CeFeAl3Si in P21/m
functional: r2SCAN meta-GGA
modulus of rigidity: 58.9 GPa
Young's modulus of elasticity: 143 GPa